{"formula": "wurtzite BAs", "sg": "P63mc", "case": "temperature: 300", "xc": "Boltzmann equation in r2SCAN", "isotropic average of the lattice thermal conductivity at 300 K at the r2SCAN level [W m-1 K-1]": 1074.8, "lattice contribution to the thermal conductivity along the least conducting axis at 300 K, calculated by solving the BTE with the r²SCAN functional [W m-1 K-1]": 885.63, "κph anisotropy ratio (max/min, 300 K, r2SCAN-BTE)": 1.32, "average phonon linewidth-to-frequency ratio at 300 K from the Boltzmann transport equation with r2SCAN [%]": 0.03, "coherence fraction κC/(κP + κC) at 300 K from r2SCAN BTE calculations [%]": 0.00, "experiment": "BAs (F-43m): thermal conductivity = 1000 W/(m K)"}